First-principles data

According to r²SCAN+rVV10, AuSeO4 (space group P-1) has a mean Bader basin volume (Au) of 21.8 Å³, a mean Bader basin volume (Se) of 8.5 Å³ and a mean Bader basin volume (O) of 15.1 Å³.
According to r2SCAN meta-GGA, TlAgRuF6 (space group No. 5) has a sizes of spin moments (with spin-orbit coupling, Ru) of 1.17 μB.
According to r2SCAN meta-GGA, CaLaSn2 (space group No. 38) has a mean Bader charge (Ca) of 1.36 e, a mean Bader charge (La) of 1.31 e and a mean Bader charge (Sn) of -1.33 e.
At the r2SCAN meta-GGA level, Sc2MgFe (space group No. 123) shows a width of hyperbolic range of 0.00 eV and a mean interband ε2 from 800 to 2500 nm of 29.